compound  space group  theory  shear modulus [GPa]  Young's modulus [GPa]
Cd11Zn4PtTe16  I-42m  r2SCAN+rVV10  16  42
Ga3O3N  Ima2  r2SCAN meta-GGA  99  258
Nb2Ta3B6  Cmmm  r2SCAN meta-GGA  223  534
tellurium(IV) fluoride (TeF4)  P212121  r2SCAN meta-GGA  8  19